With SevenNet-0+D3(BJ) (machine-learned potential), we obtain for Tl3Ga3S3Te2Se [P31m] an atomic volume of 27 Å3/atom.

Calculations on YSc5N4 [C2/m] with GGA-PBEsol yield an atomic volume of 15 Å3/atom.

Calculations on Nb4ZnGaC2 [P-6m2] with SevenNet-0 (machine-learned potential) yield a ΔHf of -0.5 eV per atom.

Calculations on gold monosulfide [C2/m] (-1.5% (100) biaxial strain) with r²SCAN+D3(BJ) yield a calculated bandgap of 0.7 eV.

Calculations on ordered Mg1.5Zn0.5Ag [Cmmm] with PET-OMat-S (machine-learned potential) yield a modulus of rigidity (Hill average) of 25.13 GPa, a modulus of elasticity (Hill average) of 65.69 GPa, a νH of 0.307, a polycrystalline P-wave velocity of 4.103 km/s, a polycrystalline shear wave velocity of 2.166 km/s and a Debye temperature from elastic constants of 273.6 K.

Calculations on AgSn2Te3 [Immm] (+1% axial strain in the [010] direction) with GGA-PBEsol yield an atomic volume of 28 Å3/atom.

With HLE16, we obtain for Ca2VO3 [Immm] a total magnetic moment per atom of 0.0 μB/atom.

Calculations on ZrSHCl [R3m] (+2.4% axial strain in the [1-100] direction) with HSE06+D3(BJ) (remark: without LO-TO splitting) yield a highest phonon wavenumber at q = 0 (without LO–TO splitting) of 1416 1/cm.

Calculations on LuIrCoIn [Imm2] with HSE yield an atomic volume of 17 Å3/atom.

Calculations on Na2TiTeO6 [R3] with MACE-MPA-0 (machine-learned potential) yield an atomic volume of 13 Å3/atom.

Calculations on YRhSe [F-43m] with rSCAN yield a ΔHf of -1.2 eV per atom.

With r²SCAN, we obtain for Cd2Mg5O7 [R3m] a ΔHf of -2.3 eV per atom.